compound  system  method  remark  result
α-cristobalite SiO2(101) surface with 4.9 single silanol groups per nm²  band of the O-H stretch of OH bonded to Si (one mode per cell) at the reacting site before the step O-SiMe3* + WF6 → O-WF5* + SiMe3F (earlier: SiMe3(NMe2) binds at O-H and loses NMe2 as HNMe2), cell covering 1.6 square nanometres  r²SCAN+rVV10  -  d_avg of the bonds involved in the stretching mode 0.963 Å; Cartesian interatomic force constant along the bond 48.9 eV/Å²
clean (111) surface of iridium  band of the antisymmetric C-H stretch of CH3 bonded to Ir (2 modes per cell) at the reacting site after the step Pt(MeCp)Me3 → Pt(MeCp)Me2* + Me*, cell covering 1.0 square nanometres  rev-vdW-DF2  other bonds also changed, which the equation doesn't show; the product may have lower forms  d_avg of the bonds involved in the stretching mode 1.102 Å
a-HfO2 surface at a coverage of 6.7 OH/nm²  band of the Hf-O stretch of OH bonded to two Hf (one mode per cell) at the reacting site after the step O-H* + MoO2Cl2 → O-MoO2Cl* + HCl, cell covering 1.2 square nanometres  PBEsol  one small patch, and a learned potential made the glass; the product may have lower forms  d_avg of the bonds involved in the stretching mode 2.116 Å
amorphous InGaZnO4 with 6.9 OH per nm²  band of the symmetric Ga-O stretch of OH bonded to Ga and W (mixed with the bend of OH bonded to Ga and W; one mode per cell) at the reacting site after the step O-WF5* + H2O → O-WF4(OH)* + HF (earlier: WF6 binds at O-H and loses F as HF), 1.2 nm² cell  rev-vdW-DF2  one small patch, and a learned potential made the glass; the product may have lower forms  d_avg of the bonds involved in the stretching mode 1.977 Å
hydroxylated (0001) surface of α-Al2O3 at a bridging OH coverage of 15.3 nm⁻²  band of the Mo-O stretch of OH bonded to Mo (one mode per cell) at the reacting site after the step O-MoCl4* + H2O → O-MoCl3(OH)* + HCl (earlier: MoCl5 binds at O-H and loses Cl as HCl), cell covering 1.4 square nanometres  PBEsol  the product may have lower forms  d_avg of the bonds involved in the stretching mode 1.923 Å
(2×1) Si(001) with H termination everywhere else  band of the Ge-B stretch of BH2 bonded to Ge and Si (mixed with the wag of BH2 bonded to Ge and Si; bend of SiH bonded to B and two Si; the higher in wavenumber of 2 such; one mode per cell) at the reacting site after the step BH3(g) → BH2* + H* (at the two atoms of one dimer (bare Si and bare Ge)), cell covering 2.4 square nanometres  r²SCAN+rVV10  other bonds also changed, which the equation doesn't show; the product may have lower forms  d_avg of the bonds involved in the stretching mode 1.990 Å; Cartesian interatomic force constant along the bond 11.2 eV/Å²; contribution of the assigned motion to the band 42 %